Calculated properties

Task: estimate the HSE06 + Boltzmann transport with a constant relaxation time result for eta2-CuAl (C2/m) (r2SCAN structure, axes b < c < a) (remark: the same calculation in r2SCAN missed its lab check on Hall coefficients for a constant mean free path).
Answer: direction-averaged ordinary low-field Hall coefficient R_H at 295 K (negative for electrons) 0.686 ×10⁻¹⁰ m³/C

Q: What does transition-state theory on ωB97M-V//r²SCAN+rVV10 give for HfCl4 adsorbed on a full inhibitor layer of benzoic acid (bound by PhCOOH + NH2* → C7H5O2* + NH3; 4.3 per nm²) on amorphous Si3N4 with surface densities of 4.3 NH2 and 4.3 NH per nm² (surface cell area 1.16 nm², p = 10 Pa) (remark: not checked against measurements; one patch of a glass that a learned potential made; the slab has a lower form; with estimated vibrations)?
A: The log10 of the equilibrium site occupancy (fraction of sites) by the intact molecule at 250 °C, neglecting reactions is -8.8.